- O-vacancy defect near the interface of an amorphous ZrO2 film on amorphous Al2O3, interface 1, depth 1.8 Å into a-ZrO2, 4 zirconium neighbors: r²SCAN (remark: one site in one model; the glass itself may hold the carrier; the same calculation in HSE06 missed its lab check) transition level above valence band of amorphous ZrO2 (+1/0) 3.79 eV